Computed values

Ba2RhH5 (I4mm) by r²SCANh → calculated band gap 0.98 eV
MgPt2Si2(010) (C2/m), film thickness 3.4 Å by r²SCAN+SOC (remark: doubtful: it includes the strain energy of another functional's geometry) → surface energy 1.98 J/m2
LiCaCoH6, (110) film, about 9 Å thick by DFT (PBEsol) → calculated band gap 1.79 eV
Sr2Pt2Al3 (C2/m), (001) surface, 6.5 Å film by DFT (PBEsol) (remark: doubtful) → density of states within about 0.2 eV of the Fermi level 0.825 states/eV per atom
V2ZnN (R-3m), neutral vanadium-on-zinc antisite, 28-atom supercell, referenced to the pure elements by r²SCAN+D3(BJ) → defect formation energy -0.24 eV
HfTi2Al4(101) (I4/mmm), film thickness 16.6 Å by r²SCAN+SOC → surface energy 1.86 J/m2
Ta2VMoC2 (P3m1), Mo_i⁰ center, supercell size: 24 atoms by r²SCAN+SOC → density of states within about 0.4 eV of the Fermi level 0.436 states/eV per atom
PdAu4Ag3 (I4/mmm) by hybrid DFT (HSE06) (remark: doubtful: it includes the strain energy of another functional's geometry) → energy of formation -0.10 eV/atom
Sr2Pb4I5Br7 (Pm) by r²SCAN+rVV10 → volume 38.8 Å³/atom
Ba2SrCl6 (P-62m), S_Cl center (12-fold site), 8.33% S substitution by DFT (LDA) → net spin moment of the cell 1 μB, largest spin moment on one atom 0.401 μB
BaAlGaB2O7 (R3) by DFT (r2SCAN) → median energy of the optical transitions 12.01 eV, energy of mixing from BaGa2B2O7 and BaAl2B2O7 in the R32 structure -2.317 meV/atom
δ′-dititanium nitride(101), film thickness 14.9 Å by r²SCAN+rVV10 → density of states within about 0.2 eV of the Fermi level 0.643 states/eV per atom
Ta3W5 (R32) by EAM (force field) → shear modulus (Hill average) 96.23 GPa, Young's modulus (Hill average) 252.5 GPa, highest zone-centre vibration of the computed cell 249.2 cm⁻¹, energy of mixing from W and Ta in the Pm-3n structure -34.74 meV/atom, Poisson's ratio (Hill average) 0.312, longitudinal speed of sound in a polycrystal 4.483 km/s
HfTi2C3 (I4/mmm), (110) surface, 13.3 Å film by HSEsol → calculated band gap 0.00 eV
half-Heusler ZrPdGe (F-43m), (110) surface, 8.6 Å film by DFT (LDA) → work function 4.13 eV
HfTaNb4N6 (P-6m2) by DFT (r2SCAN) → energy of formation -1.38 eV/atom
V3P (I-4) by DFT (PBEsol) → density of states within about 0.4 eV of the Fermi level 0.879 states/eV per atom, shear modulus (Hill average) 104.5 GPa, Young's modulus (Hill average) 270.7 GPa, elastic constant C11 324.3 GPa, elastic constant C12 182.6 GPa, elastic constant C13 144.8 GPa
Ta2WGe3Si3 (C2) by hybrid DFT (HSE06) → calculated band gap 0.00 eV
BaSrPtGe(11-20) (R3m), film thickness 4.4 Å by r²SCAN+SOC (remark: doubtful: it includes the strain energy of another functional's geometry) → surface energy 0.59 J/m2
Cs3SbTe3 (R3m) by r²SCAN+rVV10 → mean electron mass 0.52 m_e
HfCuAl5 (P4/mmm), Mn substituting for Cu, 1 in 4 by DFT (PBEsol) → density of states within about 0.4 eV of the Fermi level 0.367 states/eV per atom
SmAuBi2 (P4/nmm), (100) surface, 4.6 Å film by DFT (PBEsol) → surface energy 0.55 J/m2
La2PdCu3Sn4 (C222), Bi_Sn center (site 2 of 3), site fraction 1/12 by DFT (r2SCAN) → substitution energy 0.37 eV
PuZn2 (Fd-3m) by DFT (PBEsol) → lattice constant a 7.516 Å, density 11.73 g/cm³, mean distance to the nearest neighbour 2.810 Å, mean distance from Zn to its 6 nearest neighbours 2.657 Å; vs experiment: a = 7.76 Å (MgCu2 type), density 10.54 g/cm³ (Cu2Mg type, from X-ray cell)